Computed values

- tetragonal CoNi₂ (I4₁/amd, No. 141): DFT-r2SCAN R(450 nm) 67 %, R(550 nm) 65 %, R(633 nm) 68 %, R(650 nm) 68 %
- hexagonal CaZr₂Zn₆ (P6/mmm, No. 191): DFT-r2SCAN (remark: metallic, and in good metals electrons carry most of the heat) Pugh's ratio B/G 1.54, longitudinal sound velocity 5.11 km/s, vt 3.01 km/s, vm 3.34 km/s, T_Debye 380 K, minimum lattice contribution to the thermal conductivity 0.91 W/(m·K)
- orthorhombic GaSiF₅ (Immm, No. 71): r²SCAN + spin-orbit coupling VB spin splitting 0.00 meV, valence-band spin-splitting constant 0.00 eV Å, spin-orbit-induced spin splitting in the conduction band 0.00 meV, spin-splitting strength α in the conduction band 0.00 eV Å
- trigonal Hf₃ZrSb₂P₂ (P3m1, No. 156): DFT-r2SCAN number of electrons in occupied 5p states per Sb atom 3.6, centroid of the occupied Sb 5p PDOS (EF = 0) -3.10 eV, number of electrons in occupied 3p states per P atom 3.7, centroid of the occupied P 3p PDOS (EF = 0) -4.41 eV
- monoclinic Ag₈In₂Ga₃ (P2/m, No. 10): DFT-r2SCAN mean Bader effective charge QB of Ag -0.14 e, mean Bader effective charge QB of In 0.27 e, mean Bader effective charge QB of Ga 0.20 e
- tetragonal MgPd₄PtAs (P4/mmm, No. 123): DFT-r2SCAN ħω_p 4.36 eV, rms band velocity at the Fermi level 6.79 ×10⁵ m/s, λ × ρ0 18.2 ×10⁻¹⁶ Ω m², minimum plasma frequency 3.98 eV, ħω_p (max) 5.03 eV, resistivity scaling figure of merit ρλ for the best axis 13.6 ×10⁻¹⁶ Ω m²
- cadmium sulfite-II: DFT-r2SCAN electron effective mass perpendicular to the bc plane 0.73 m0, b-axis electron effective mass 1.1 m0, conduction-band effective mass along c 1.6 m0
- KCdGeBr5 (C2/c): r²SCAN+rVV10 atomic volume 33.2 A^3/atom